Computed values

the gas-phase reaction Zn(C2H5)(dmap) → Zn(C2H5) + dmap (dmap: 1-dimethylamino-2-propoxide) was studied in a collision-limit estimate on PBE0-D3(BJ) with Lindemann falloff (remark: not checked against measurements), where its log10(k_max / s⁻¹) at 300 °C in 100 Pa N2, with k_max an upper bound on the rate constant equals -13.9.